Compound  Space group  System  Method  Remark  Surface energy σ [J/m2]
antiperovskite Nd3InC  -  (211) surface plane  r2SCAN meta-GGA  -  1.18
mercury indium telluride Hg2In5Te2  Cmce, No. 64  (101) surface plane  r²SCAN+rVV10  -  0.48
cubic thallium(I) iodide  -  (211) surface plane  r2SCAN meta-GGA  -  0.14
indium tantalum chloride In2Ta3Cl9  C2/m, No. 12  (11-1) surface plane  r2SCAN meta-GGA  -  0.08
lanthanum zinc oxide La3ZnO  Imma, No. 74  (010) surface plane  r2SCAN meta-GGA  -  0.88
lanthanum copper antimonide LaCu2Sb2  P4/nmm, No. 129  (112) surface plane  r²SCAN+rVV10  -  0.76
ordered ZnTe0.5S0.5  Cm, No. 8  (30-1) surface plane  r²SCAN+rVV10  -  0.54
Tm2Hg  I4/mmm  (102) surface  r²SCAN+rVV10  -  1.30
PdS2Cl6  P-1, No. 2  (001) surface plane  r²SCAN+rVV10  -  0.13
copper beryllium gallium telluride CuBe2GaTe4  I-4, No. 82  (102) surface plane  r²SCAN+rVV10  -  0.55
CoS2  Pa-3  (210) surface  r2SCAN meta-GGA  -  0.90
Ca4Ni3In16  P4/mmm  (001) surface, no spin  r2SCAN meta-GGA  -  0.58
KTiPSe5  C2/m, No. 12  (201) surface plane  r²SCAN+rVV10  -  0.27
Ag3SnTe3  P21/c  (011) surface  r²SCAN+rVV10  perhaps lowered by a distortion  0.29
hafnium aluminum phosphide Hf4AlP  P4/mcc, No. 124  (221) surface plane  r2SCAN meta-GGA  -  2.23
Mg2Si5N8  Cc, No. 9  (310) surface plane  r2SCAN meta-GGA  -  2.31
GdZrB4  P6/mmm  (0001) surface  r2SCAN meta-GGA  -  2.48
RbK2Ho(PO4)2  P-3m1, No. 164  (0001) surface plane  r2SCAN meta-GGA  -  0.41
α-niobium dioxide  -  (110) surface plane  r2SCAN meta-GGA  -  1.23
SrNiSn2 intermetallic  Cmcm, No. 63  (131) surface plane, no spin  r²SCAN+rVV10  -  0.93
hafnium tantalum arsenide HfTaAs  Pnma, No. 62  (001) surface plane  r2SCAN meta-GGA  -  1.90
Li4CdIn3 intermetallic  Im-3m, No. 229  (110) surface plane  r²SCAN+rVV10  -  0.73
A15 V3Au  Pm-3n  (310) surface  r2SCAN meta-GGA  -  2.36
RaCu2O2  I41/amd  (101) surface  r2SCAN meta-GGA  -  0.77